Formula  Space group  System  Functional  Remark  Result
rhombohedral ordered Cs0.8K0.2H(11-20) surface  R-3m  4.3 Å film  LDA  -  surface energy γ 0.28 J/m^2
monoclinic Rb2Te5  C2/m  -  GW (G0W0@r2SCAN)  -  computed lowest direct band-gap energy E_dir 1.514 eV
orthorhombic CoPSe(100) surface  Pca2_1  11.0 Å film  LDA  doubtful: the gap is so narrow that the bands may be crossed or inverted  computed band gap Eg 0.10 eV
tetragonal FeGeHf  P4/nmm  -  MACE-MPA-0 (machine-learned potential)  -  elastic stiffness c44 47.10 GPa; Poisson's ratio (Voigt–Reuss–Hill average) 0.310; polycrystalline P-wave velocity 4.408 km s⁻¹; polycrystalline shear wave velocity 2.311 km s⁻¹; Debye temperature (elastic) 307.2 K
cubic CuGaRhTa  F-43m  -  PBEsol+DMFT  -  maximum long-time d-shell magnetic moment in the paramagnetic phase 0.000 Bohr magnetons; largest instantaneous d-shell moment m_inst 1.223 Bohr magnetons
CuBS2  I-42d  In substituting for Cu, 1 in 10  MACE-MPA-0 (machine-learned potential)  -  energy of substitution 1.22 eV
trigonal Bi2FeZr6  P31m  Sn incorporated on the Bi sublattice (Sn_Bi), 1 in 6  r2SCAN  doubtful: a reported test of magnetic order or of stability may not show what is said of it  energy of substitution -0.26 eV
tetragonal NbO4Ru(110) surface  I4_1md  9.6 Å film  HISS  -  maximum local spin moment 0.726 Bohr magnetons
K2CdSbH  P21/m  (010) surface, 9.6 Å film  BLYP+D3  doubtful: it includes the strain energy of another functional's geometry  surface energy γ 0.46 J/m^2
tetragonal Ir2NiO6(100) surface  P4_2/mnm  8.9 Å film  r2SCAN  doubtful  vacuum work function 6.44 eV
tetragonal As5BGa4  I-4  Ge incorporated on the As sublattice (Ge_As) (next to 4 Ga), 1 in 15  r2SCAN  -  cell length a 8.681 angstrom; unit cell dimension c 5.482 angstrom; average distance from the dopant site to its 4 nearest neighbors 2.395 angstrom; relative change in volume per atom 0.108 %
monoclinic GeSeSnTe  Pm  neutral Sn on the Te site (Sn_Te), 32-atom cell, from the pure elements  MACE-MPA-0 (machine-learned potential)  -  formation energy 0.95 eV
rhombohedral AlGaSe3  R3c  -  r2SCAN  -  harmonic mean of the directional hole effective masses 0.482 m_e
trigonal MgPb2Se3  P-3m1  Te incorporated on the Se sublattice (Te_Se) (next to 6 Pb), 1 in 12  BLYP+SOC  -  computed E_LUMO − E_HOMO 0.166 eV
Ta5Mo  Cmmm  (010) surface, 13.8 Å film  r2SCAN  -  near-Fermi-level density of states (DOS, window half-width ≈ 0.2 eV) 1.184 states/eV per atom
antiperovskite Ca3SnO  Pm-3m  La substituting for Ca, 1 in 21  HSE06  -  computed E_LUMO − E_HOMO 0.000 eV
orthorhombic HfRuSi(010) surface  Pnma  8.1 Å film  HSEsol  -  computed band gap Eg 0.00 eV
tetragonal Cu4MoPt5(101) surface  P4/mmm  10.9 Å film  MACE-MPA-0 (machine-learned potential)  -  surface energy γ 1.86 J/m^2
VO2  Cmcm  -  WC  -  net spin moment 0.33 μ_B/atom
NbPd12Sn3  P4/mmm  neutral Pd vacancy (site 4 of 5), 32-atom cell, from the pure elements  OFR2  doubtful: it includes the strain energy of another functional's geometry  formation energy 1.93 eV
triclinic BiBr4Te2  P-1  I incorporated on the Te sublattice (I_Te) (site 2 of 2), 1 in 8  PBEsol+D3(BJ)  doubtful: it includes the strain energy of another functional's geometry  energy of substitution -0.18 eV
cubic AlIrNiZr  F-43m  -  r2SCAN  -  atomic volume 15.1 Å3/atom
orthorhombic InK2NaSb2  Cmce  neutral vacant In site (Va_In), 24-atom cell, from the pure elements  r2SCAN+D3(BJ)  doubtful: it includes the strain energy of another functional's geometry  formation energy 2.95 eV
orthorhombic ordered Pt3Ge1.5Si0.5(010) surface  Amm2  7.0 Å film  HSE06  doubtful: it includes the strain energy of another functional's geometry  surface energy γ 1.21 J/m^2